Simulation summary

## O vacancy in the vicinity of the a-InGaZnO4/a-Al2O3 interface, a-InGaZnO4 side, 5.1 Å from interface 1, local coordination 2 Ga + 2 Zn
hybrid DFT (HSE06) results
remark: one site in one model; shallow levels aren't counted; includes a wider rearrangement of the stack; a lower structure may be missing
lowest-formation-energy charge state across the whole amorphous InGaZnO4 band gap: 2 e